Computed values

* monoclinic MnPdPt4 (C2/m): BLYP (remark: not the ground state; doubtful: it includes the strain energy of another functional's geometry) energy of mixing from MnPt5 and MnPd5 in the C2/m structure -2.560 meV/atom
* alpha-La2W2O9, Y on the W site (6-fold site), 1 in 4: r²SCAN+rVV10 (remark: doubtful: it includes the strain energy of another functional's geometry) substitution energy 4.2 eV
* Pd5Au7 (C2/m), (100) surface, 19.3 Å film: mBEEF (remark: doubtful: it includes the strain energy of another functional's geometry) surface energy 1.2 J/m2
* tetragonal Pd12Au3Bi (P4/mmm), Li on the Pd site (site 3 of 5), 1 in 24: DFT (r2SCAN) lattice constant a 4.004 Å, lattice constant c 15.85 Å, mean distance from the doped site to its 12 nearest neighbours 2.800 Å, change in volume per atom -0.306 %
* cubic BaSrUNiO6 (F-43m): HISS (remark: doubtful: the cell and its end members may not have kept one structure) energy of mixing from Ba2UNiO6 and Sr2UNiO6 in the Fm-3m structure 4.646 meV/atom
* orthorhombic WMo3CrC5 (Amm2): optPBE-vdW density of states within about 0.4 eV of the Fermi level 0.253 states/eV per atom
* rhombohedral PtNiO2(11-20) (R-3m), 5.7 Å film: PBEsol+DMFT (remark: not the ground state) largest lasting moment of a d shell in the paramagnet 1.743 μB, largest instantaneous moment of a d shell 1.838 μB
* Sn5Si7 (Pmm2), neutral Si vacancy (site 4 of 7), 24-atom cell: hybrid DFT (HSE06) (remark: doubtful: the moment doesn't fit the electron count, so bands are partly filled on this k-mesh) theoretical gap between filled and empty levels 0.000 eV, net spin moment of the cell 0.500 μB, largest spin moment on one atom 0.056 μB
* NdTeCl, film, in (001) orientation,, about 8 Å thick, with S for the outermost Te: MS0 largest spin moment on one atom 2.882 μB
* Rb2Cd2OSe2 (C2/m), neutral O vacancy, 28-atom cell: DFT (r2SCAN) mean outward shift of the defect site's first shell of neighbours -0.605 Å, largest shift of a host atom 0.605 Å
* ScZr2Co (Pnma): BEEF-vdW density of states within about 0.4 eV of the Fermi level 1.131 states/eV per atom
* cubic FeNbF6 (Fm-3m), neutral Nb vacancy, 32-atom cell: DFT (r2SCAN) mean outward shift of the defect site's first shell of neighbours 0.244 Å, largest shift of a host atom 0.245 Å